DFT results

Crystal & System & Functional & P restoring force (t = 65.72 fs) [eV/Å] & P restoring force (t = 77.92 fs) [eV/Å] & P restoring force (t = 96.17 fs) [eV/Å] & P restoring force (t = 115.81 fs) [eV/Å] & P restoring force (t = 135.89 fs) [eV/Å] \\
\hline
adsorbate-free GaP(110) & recoil ejection of P from the surface, kick along the outward normal to the P atom, which has 4 P-Ga bonds to the surface and lies 2.13 Å below the highest atom, 1.25 nm² cell at 0 K, one trajectory after a recoil of 11.29 eV & r2SCAN molecular dynamics & 0.97 & 1.93 & 0.48 & 0.16 & 0.07 \\